SiH3SiH2 on Mo(321) in the presence of preadsorbed acac (1.8 ligands/nm²), 1.67 nm² cell, acac: acetylacetonate
functional: rev-vdW-DF2
remark: an adsorbate has partly split; an adsorbed state may be short-lived; the layer has a lower arrangement that the search missed
d(Si_ads–Mo_surf), shortest: 2.48 Å
d(H_ads–Mo_surf), shortest: 1.85 Å
max. Si-H bond length (adsorbate): 1.73 Å
d(Si–Si) in the adsorbate: 2.92 Å